Computed values

We ran r2SCAN+rVV10 on polar orthorhombic (Pca21) ZrO2 with In on 6.25% of the cation sites and Ta on 6.25% of the cation sites (stress-free, one quasi-random Zr28In2Ta2O64 cell, uniform polarization reversal through the tetragonal structure) and found that its volume per cation site (at the transition state) is 33.94 Å³ and its calculated band gap (at the transition state) is 4.33 eV.